First-principles data

Calculations on LaIn3 [Pm-3m] (r2SCAN structure) with LAK + Boltzmann transport with a constant mean free path (remark: not checked against measurements) yield a transverse orbital magnetoresistance Δρ/ρ (averaged over three axes, with field times mean free path at 100 T nm) of 1.7 %, a transverse orbital magnetoresistance Δρ/ρ (averaged over three axes, with field times mean free path at 1000 T nm) of 39 %, a longitudinal orbital magnetoresistance Δρ/ρ (averaged over three axes, with field times mean free path at 100 T nm) of 1.3 % and a longitudinal orbital magnetoresistance Δρ/ρ (averaged over three axes, with field times mean free path at 1000 T nm) of 24 %.
Calculations on a P_O center in trigonal yttrium oxide fluoride (with the pure elements as reservoirs) with HSE06 (remark: an unsure finite-size correction; not checked against measurements) yield a formation energy with Fermi level at valence band top (charge +5) of -6.58 eV.